The band of the Si-H stretch of SiH bonded to three Si (2 modes per cell) at the reacting site after the step SiHCl3(g) → SiHCl2* + Cl* (at two neighbouring top atoms (bare Si and bare Si)) on otherwise H-covered Si(111) (1.2 nm² cell) was studied in PBEsol (remark: not checked against measurements; the product may have lower forms), where its infrared intensity (per cell, field normal to the surface) equals 7.1 km/mol.